Within r2SCAN meta-GGA, CsBrCl4 (P63/mmc) is found to have a formation energy per atom of -0.9 eV per atom.

Within r2SCAN meta-GGA, vanadium dioxyfluoride (Pc) is found to have a formation energy per atom of -2.6 eV per atom.

Within r2SCAN meta-GGA, LiMgAgZn (F-43m) is found to have a formation energy per atom of -0.2 eV per atom.

InSnSeCl (Pmn2$_1$) was studied in optB86b-vdW, where its formation energy per atom equals -0.7 eV per atom.